Computed values

Sc8InS4 (space group I4/m) was studied in PBEsol, where its DOS near EF (about ±0.4 eV) equals 0.664 states/eV per atom. Within AM05, a neutral vacant lanthanum site in MgLa2Si2 (space group P4/mbm) (30 atoms per supercell, pure elements as reference) (remark: doubtful: it includes the strain energy of another functional's geometry) is found to have an E_form of 4.32 eV. Within PBEsol, Sr4O3 (space group P-43m) (remark: doubtful: two programs disagree under PBEsol) is found to have a formation energy of -2.24 eV/atom. Within rev-vdW-DF2, CdGeBr4 (space group C2/m) is found to have a theoretical Eg of 2.27 eV. The (10-10) surface of BaHfS3 (space group R-3c) (4.1 Å film) was studied in r²SCAN, where its E_vac − E_CBM equals 3.51 eV. A neutral aluminum self-interstitial in InAlS3 (space group C2/m) (30 atoms per supercell, pure elements as reference) was studied in LDA (remark: doubtful: it includes the strain energy of another functional's geometry), where its E_form equals -1.26 eV. Fe2TlS2 (space group I4/mmm) was studied in LDA, where its DOS near EF (about ±0.4 eV) equals 0.501 states/eV per atom. Within r²SCAN, the (010) surface of GaAlAsSb (space group Cm) (film 10.6 angstroms in thickness) is found to have a surface energy γ of 0.37 J m⁻². Within PBEsol, Mn8P2Sb5As (space group Cm) is found to have a V/N of 15.5 Å³ per atom. Within HSE06, RuFeP2 (space group Pmc21) is found to have a theoretical Eg of 0.00 eV. The (10-10) surface of InTeS2 (space group R-3m) (film 6.5 angstroms in thickness) was studied in optB86b-vdW (remark: doubtful: it includes the strain energy of another functional's geometry), where its surface energy γ equals 0.50 J m⁻². Within vdW-DF-C09, WFePt2 (space group I4/mmm) is found to have a DOS near EF (about ±0.2 eV) of 0.843 states/eV per atom, a mean Fermi speed of 3.230 10⁵ m/s, a near-EF spin polarization of -26.74 % and a maximum atom-resolved spin moment of 2.131 Bohr magnetons. A neutral nickel-on-silicon antisite in SrNi3Si2 (space group P63/mmc) (36 atoms per supercell, pure elements as reference) was studied in PBEsol, where its E_form equals 2.15 eV. The (100) surface of MnFeSn4 (space group I422) (film 9.7 angstroms in thickness) was studied in r²SCAN, where its magnetic moment equals 0.90 μB/atom. Within HSE06+D3, Hf2TiPtS8 (space group P2/m) is found to have a theoretical Eg of 1.37 eV. Within r²SCAN, a neutral hafnium-on-niobium antisite (site 1 of 3) in Hf2Ti3Nb3C4 (space group P3m1) (48 atoms per supercell) is found to have a DOS near EF (about ±0.4 eV) of 0.610 states/eV per atom. Cadmium at the zinc position (site 1 of 3) in Sr2Pt3Zn4In (space group C222) (1 out of 12) was studied in PBEsol, where its ΔE_sub equals 0.38 eV. Within r²SCAN, a neutral Ti-on-Ag antisite (site 1 of 2) in TiAu12Ag3 (space group P4/mmm) (32-atom cell) is found to have a DOS near EF (about ±0.4 eV) of 0.533 states/eV per atom, a near-EF spin polarization of 27.38 %, a net spin magnetic moment per cell of 4.502 Bohr magnetons and a maximum atom-resolved spin moment of 1.176 Bohr magnetons. The (110) surface of Tl2S2Te (space group Cmc21) (17.8 Å film) was studied in LDA (remark: doubtful: it includes the strain energy of another functional's geometry), where its surface energy γ equals 0.38 J m⁻². Within PBEsol, the (10-10) surface of CaMgSc2Zn4 (space group R-3m) (film 6.8 angstroms in thickness) is found to have a DOS near EF (about ±0.2 eV) of 0.663 states/eV per atom. Within HSE06, the (110) surface of Ba2Se3 (space group I41md) (film 8.6 angstroms in thickness) is found to have an E_vac − E_CBM of 2.58 eV. Within r2SCAN-L, H substituting for O (next to 3 Nb) in B-Nb2O5 (space group C2/c) (1 in 20) is found to have a net spin magnetic moment per cell of 1 Bohr magnetons and a maximum atom-resolved spin moment of 0.559 Bohr magnetons. Within r²SCAN, iron at the rhodium position in ScRhCu2 (space group P4/mmm) (1 out of 8) is found to have an a-axis lattice constant of 3.689 angstrom, a c-axis length of 4.063 angstrom, a ⟨d⟩ from the doped site to its 12 NNs of 2.666 angstrom and an atomic volume change ΔΩ/Ω0 of -0.825 %. The (100) surface of NaMg2AlS4 (space group I-42m) (film 15.0 angstroms in thickness) was studied in BLYP (remark: doubtful: it includes the strain energy of another functional's geometry), where its surface energy γ equals 0.65 J m⁻².